crystal  case  theory  remark  initial-state C 1s binding-energy shift caused by the defect (one atom 0.6 Å from the defect's centre) [eV]  initial-state C 1s binding-energy shift caused by the defect (one atom 1.3 Å from the defect's centre) [eV]  initial-state C 1s binding-energy shift caused by the defect (one atom 2.0 Å from the defect's centre) [eV]  initial-state C 1s binding-energy shift caused by the defect (one atom 2.1 Å from the defect's centre) [eV]  initial-state Si 2p binding-energy shift caused by the defect (one atom 2.6 Å from the defect's centre, the lower in value of 2 sorts there) [eV]  initial-state Si 2p binding-energy shift caused by the defect (one atom 2.6 Å from the defect's centre, the higher in value of 2 sorts there) [eV]
model 4 of SiO₂ on polar 4H-SiC surfaces  regular C-C bond with added O (charge 0; 0.5 Å into the 4H-SiC from the interface at the Si face (0001) of 4H-SiC; nearest its centre are C at 0.6 Å, O at 1.2 Å and C at 1.3 Å) in a stack  PBEsol on HSE06 geometries  atoms' shifts narrowly missed their lab check; one small model of the interface; a bond of the stack has broken; the named bond stays whole, and another breaks  1.49  -0.05  -0.07  -0.05  0.01  0.09